DFT results

| Compound | Symmetry | Theory | D$_{calc}$ [g cm⁻³] | Signed distance to the hull of all other phases (positive above) [meV atom⁻¹] | Crystal binding energy relative to isolated atoms [eV per atom] |
|---|---|---|---|---|---|
| strontium pernitride | I4/mmm, tetragonal | r2SCAN+rVV10 | 4.21 | -203 | 4.58 |